First-principles data

MgZn2O3 [P3m1], -1.2% uniaxial strain parallel to [11-20] | DFT-PBEsol | minimum optical phonon frequency ω_min at the Γ point (imaginary modes negative) 53.40 cm-1